crystal & symmetry & case & functional & total magnetic moment per cell [Bohr magnetons] & maximum atom-resolved spin moment [Bohr magnetons] \\
\hline
Cs2SnBr3I3 & Fmm2 & tellurium-for-bromine substitution (TeBr) (site 2 of 2), 1 in 12 & PBE+D3(BJ) & 1 & 0.678 \\